Simulation summary

DD-r2SCAN predicts that interstitial Os in diamond cubic Si (space group Fd-3m) (in its lowest form at each charge) has an isotropic elastic dipole in charge state +2 with the Fermi level at the VBM (positive for lattice expansion) of 1.4 eV.